DFT (r2SCAN) run on TaNb2TiC4 in P3m1 finished: ΔH_f = -0.3 eV/atom
DFT-PBEsol run on Na2Mg2AsSb in P4mm finished: elastic stiffness c13 = 17.48 GPa, elastic stiffness c33 = 58.70 GPa, elastic stiffness c44 = 14.33 GPa, Poisson's ratio ν_H in the Hill approximation = 0.256, longitudinal wave velocity of the polycrystalline aggregate = 4.158 km/s, polycrystalline shear wave velocity = 2.381 km/s
HISS run on Mg2CoZnCu2 in C2/m finished: bulk elastic modulus = 99 GPa
DFT (r2SCAN) run on Y2Ni2Ga in Immm (remark: without LO-TO splitting) finished: highest optical phonon frequency at Γ = 205 cm^-1
PBEsol+D4 run on BaLaNO in R3m, biaxially strained by +1% in the (10-10) plane finished: energy difference ΔE with respect to the unstrained lattice = 0.504 meV atom⁻¹, mean in-plane stress (negative in compression) = 0.976 GPa
DFT-PBEsol run on YSc2GaO in P4/mmm finished: bulk elastic modulus = 105 GPa
MS0 run on Pd7Zn in Fm-3m finished: ΔH_f = -0.2 eV/atom
DFT (r2SCAN) run on Sc2Sb in P4/nmm finished: out-of-plane (c-axis) ρλ product = 87.13 10⁻¹⁶ Ω m²